Calculated properties

- bare (001) surface of C54-TiSi2, O atom (bonded to H and C, and to Ti of the surface) of intact adsorbed HCOOH, coverage 0.64 per nm²: r2SCAN on r2SCAN+rVV10 geometries (remark: the thin slab distorts; the surface is metastable, as it has a lower form) Bader charge of O (ground state) -1.20 e, Bader charge of O (with the core hole, counting its charge) -0.78 e, adsorbate's gain of Bader electrons with the core hole (which overstates the charge transfer) 0.49
- TiN(001)/m-ZrO2(010)/TiN(001) (+5.5 O/nm²), added O atom (bonded to 5 Ti at 2.05 to 2.24 Å; 2.4 Å into the electrode from the electrode's outer plane) at interstitial O (2.4 Å into the electrode from the electrode's outer plane) in a stack: r2SCAN (remark: one small model of the interface; includes a wider rearrangement of the stack; atoms move off their sites) Bader charge of O (ground state) -1.39 e
- Si(100)-(2×1), with one OH and one H on each dimer, and every OH on the same side of the row, O atom (in C5H2F6O2; bonded to H and C; accepting an H bond from O, donating an H bond to O) of reacted hexafluoroacetylacetone (enol) (inserted into a surface Si-Si bond), coverage 0.85 per nm²: r2SCAN on r2SCAN+rVV10 geometries (remark: other products may be lower) Bader charge of O (ground state) -1.19 e, Bader charge of O (with the core hole, counting its charge) -0.74 e, adsorbate's gain of Bader electrons with the core hole (which overstates the charge transfer) 0.19
- monoclinic hafnium(IV) oxide, F incorporated on the O sublattice paired with an O vacancy, charge +1, on the O site with 4 Hf at 2.14 to 2.25 Å and the O site with 3 Hf at 2.04 to 2.14 Å, atom: O with 4 Hf at 2.12 to 2.29 Å, 2.5 Å from the defect: r2SCAN Bader charge of O (ground state) -1.36 e, change in the Bader charge of O (from the perfect crystal) -0.01 e
- hydroxylated α-cristobalite SiO2(101) (single silanols, 4.9 OH/nm²), surface O atom (bonded to Si, and to Hf of the adsorbate; 0.3 Å below the adsorbate-free surface's top heavy atom) beside the adsorbed product of the step O-HfCl3* + HCOOH → O-HfCl2(O2CH)* + HCl (earlier: HfCl4 binds at O-H and loses Cl as HCl), coverage 0.61 per nm²: r2SCAN on r2SCAN+rVV10 geometries (remark: the product may have lower forms) Bader charge of O (ground state) -1.43 e, Bader charge of O (with the core hole, counting its charge) -0.82 e
- hydroxylated monoclinic ZrO2(001), with 7.5 bridging OH per nm², surface O atom (bonded to 2 Zr, and to Mo of the adsorbate; 0.2 Å below the adsorbate-free surface's top heavy atom) beside the adsorbed product of the step O-H* + MoO2Cl2 → O-MoO2Cl* + HCl, coverage 0.93 per nm²: r2SCAN on r2SCAN+rVV10 geometries (remark: the product may have lower forms) Bader charge of O (ground state) -1.22 e, Bader charge of O (with the core hole, counting its charge) -0.78 e
- clean CoSi2(111) with the surface stacking sequence Si/Co/Si, O atom (in CO; bonded to C) of reacted W(CO)6 (split into C5O5W (on Co and Si) and CO (on Co)), coverage 0.91 per nm²: r2SCAN on r2SCAN+rVV10 geometries (remark: other products may be lower) Bader charge of O (ground state) -1.14 e, Bader charge of O (with the core hole, counting its charge) -0.72 e, adsorbate's gain of Bader electrons with the core hole (which overstates the charge transfer) 0.98
- β-Ga2O3 (C2/m), Ge on Ga's site next to N on O's site, charge 0, on the Ga site with 4 O at 1.84 to 1.87 Å and the O site with 4 Ga at 1.87 to 2.07 Å: r2SCAN Bader charge of O (mean over 3 atoms 3.4 Å from the defect's centre) -1.31 e
- a-Al2O3 between tungsten (110) contacts, O atom (bonded to 3 Al at 1.78 to 1.88 Å; 5.2 Å into the amorphous Al2O3 from the electrode's outer plane) in a stack: r2SCAN (remark: one small model of the interface; the stack has a lower, rebuilt form) Bader charge of O (ground state) -1.73 e, gain of electrons on the atom with a core hole (in the bands within about 1 eV of the Fermi level) 0.00
- amorphous Al2O3 with 7.2 F per nm², surface O atom (bonded to 3 Al; 3.7 Å below the adsorbate-free surface's top heavy atom) beside intact adsorbed AlEt3, coverage 0.90 per nm²: r2SCAN on r2SCAN+rVV10 geometries (remark: one small patch, and a learned potential made the glass; the surface is metastable, as it has a lower form; partly dissociated, with a bond stretched by over 18%; a bond of the surface opens) Bader charge of O (ground state) -1.66 e, Bader charge of O (with the core hole, counting its charge) -0.95 e
- pristine TiN (100) facet, O atom (bonded to C, and to Ti of the surface) of intact adsorbed acetic acid, coverage 0.86 per nm²: r2SCAN on r2SCAN+rVV10 geometries Bader charge of O (ground state) -1.25 e, Bader charge of O (with the core hole, counting its charge) -0.77 e, adsorbate's gain of Bader electrons with the core hole (which overstates the charge transfer) 0.77
- hydroxylated wurtzite ZnO(0001) with a bridging OH density of 5.6 × 10¹⁴ cm⁻², surface O atom (bonded to H and 2 Zn; donating an H bond to O; 0.2 Å above the adsorbate-free surface's top heavy atom) beside reacted EtOH (split into C2H5O (on Zn) and H (on O)), coverage 0.92 per nm²: r2SCAN on r2SCAN+rVV10 geometries (remark: the slab has an unscreened polarization field; other products may be lower) Bader charge of O (ground state) -1.33 e, Bader charge of O (with the core hole, counting its charge) -0.83 e
- ordered Hf0.5Zr0.5O2 (Pc, no. 7), O vacancy, polar orthorhombic phase, Hf and Zr in alternate (001) planes, charge -2, on the O site with 2 Hf at 2.13 to 2.25 Å and 2 Zr at 2.13 to 2.26 Å: r2SCAN (remark: the vacancy's electrons may be shared out unevenly) Bader charge of O (mean over 2 atoms 3.6 Å from the defect's centre) -1.33 e, Bader charge of O (one atom 3.9 Å from the defect's centre) -1.33 e, Bader charge of O (one atom 4.2 Å from the defect's centre) -1.33 e
- bare Ge(100), with buckled dimers (p(2×2)), O atom (bonded to Mo) of intact adsorbed MoO2Cl2, coverage 0.78 per nm²: r2SCAN on r2SCAN+rVV10 geometries Bader charge of O (ground state) -0.75 e
- gaseous trichlorooxovanadium (VOCl3), O atom (bonded to V), isolated molecule: r2SCAN on r2SCAN+rVV10 geometries Bader charge of O (ground state) -0.65 e, Bader charge of O (with the core hole, counting its charge) -0.41 e
- Si2N2O (Cmc21), O on N's site next to a vacancy of Si, charge +1: r2SCAN Bader charge of O (one atom 3.3 Å from the defect's centre) -1.64 e, Bader charge of Si (one atom 3.4 Å from the defect's centre) 3.09 e, Bader charge of O (one atom 3.6 Å from the defect's centre) -1.63 e, Bader charge of O (mean over 2 atoms 4.0 Å from the defect's centre) -1.64 e, Bader charge of N (one atom 4.3 Å from the defect's centre) -2.31 e, Bader charge of N (one atom 4.4 Å from the defect's centre) -2.28 e
- AlN(10-10) slab with each top Al terminated by a single NH2 and each top N by a single H, O atom (in C4H10AlO; bonded to C and Al; accepting 2 H bonds from N) of the adsorbed product of the step N-H* + AlMe2(OiPr) → N-AlMe(OiPr)* + CH4, coverage 1.08 per nm²: r2SCAN on r2SCAN+rVV10 geometries (remark: the product may have lower forms) Bader charge of O (ground state) -1.38 e, Bader charge of O (with the core hole, counting its charge) -0.79 e, adsorbate's gain of Bader electrons with the core hole (which overstates the charge transfer) 0.15
- InGaZnO4 (P2/m), Al on Zn's site next to interstitial O, Ga and Zn ordered in rows, charge +1, on the O site with 2 Ga at 1.89 to 1.90 Å and 2 Zn at 1.99 to 2.34 Å, atom: O with 1 O at 1.46 Å, 1 Ga at 1.87 Å and 1 Al at 1.91 Å, part of the defect: r2SCAN Bader charge of O (ground state) -0.78 e
- hydroxyl-terminated hexagonal La2O3(0001) with a surface OH density of 10.0 nm⁻², surface O atom (bonded to H and 3 La, and to Hf of the adsorbate; donating an H bond to N; 0.1 Å below the adsorbate-free surface's top heavy atom) beside the adsorbed product of the step O-H* + Hf(NMe2)4 → O-Hf(NMe2)3* + HNMe2, coverage 0.83 per nm²: r2SCAN on r2SCAN+rVV10 geometries (remark: one of several forms of this termination; the surface is metastable, as it has a lower form; the product may have lower forms) Bader charge of O (ground state) -1.37 e
- bare (0001) β-Si3N4, O atom (bonded to H and C; donating an H bond to O) of intact adsorbed acetylacetone (enol), coverage 0.67 per nm²: r2SCAN on r2SCAN+rVV10 geometries (remark: the surface is metastable, as it has a lower form; at best metastable, as a reacted form is lower) Bader charge of O (ground state) -1.22 e
- clean (0001) surface of ruthenium, O atom (bonded to C, and to Ru of the surface) of intact adsorbed HCOOH, coverage 0.99 per nm²: r2SCAN on r2SCAN+rVV10 geometries (remark: at best metastable, as a reacted form is lower) Bader charge of O (ground state) -1.19 e, Bader charge of O (with the core hole, counting its charge) -0.74 e, adsorbate's gain of Bader electrons with the core hole (which overstates the charge transfer) 0.63
- c-diindium trioxide, Sc incorporated on the In sublattice, charge 0, on the In site with 6 O at 2.13 to 2.23 Å, atom: O with 3 In at 2.13 to 2.20 Å and 1 Sc at 2.20 Å, 2.2 Å from the defect: r2SCAN Bader charge of O (ground state) -1.31 e, change in the Bader charge of O (from the perfect crystal) -0.02 e
- molybdenite (moly disulfide) (P6_3/mmc, no. 194), O incorporated on the S sublattice paired with O incorporated on the S sublattice, 2H polytype, at the measured lattice, charge 0, atom: O with 3 Mo at 2.06 Å and 1 O at 2.35 Å, part of the defect: r2SCAN Bader charge of O (ground state) -1.02 e
- rutile tin(IV) oxide, Pd incorporated on the Sn sublattice, charge 0: r2SCAN Bader charge of O (mean over 6 atoms 2.0 Å from the defect's centre) -1.11 e, Bader charge of Sn (mean over 2 atoms 3.2 Å from the defect's centre) 2.57 e, Bader charge of O (mean over 4 atoms 3.6 Å from the defect's centre) -1.28 e, Bader charge of Sn (mean over 3 atoms 3.7 Å from the defect's centre) 2.57 e, Bader charge of O (mean over 2 atoms 4.6 Å from the defect's centre) -1.28 e